Simulation summary

crystal; space group; system; method; result
Al2CaZn2; P4/mmm, tetragonal; -; MACE-MPA-0 (machine-learned potential); formation energy -0.26 eV/atom
Sc2OSeF2; R-3m; on the lattice of Lu2OSeF2; r2SCAN; "mean distance to the nearest neighbour 2.264 Å; mean distance from the Sc site to its first shell of neighbours 2.272 Å"
CsF6Rb2Sb; R3, rhombohedral; -; PBEsol; volume 21.8 Å³/atom
LuCoIrGe2; I-4m2; +1.5% biaxial strain in the (001) plane; rMS-RPBEl; calculated band gap 0.00 eV